{"compound": "amorphous InGaZnO4 with a low mass density of 5.24 g cm⁻³", "system": "O atom (bonded to 2 In and 2 Zn; 3.40 Å from the defect) at an O vacancy holding one H (charge +1; as H on metal; the missing O was bonded to 1 Ga and 2 Zn; nearest metals Ga at 1.9 Å, Zn at 2.1 Å, Zn at 2.2 Å, Zn at 3.0 Å and Ga at 3.0 Å)", "method": "HSE06 on r2SCAN geometries", "remark": "such values missed their lab check; a learned potential made the glass; includes a lasting rearrangement of the glass", "quadrupole coupling C_Q of ¹⁷O [MHz]": -1.39}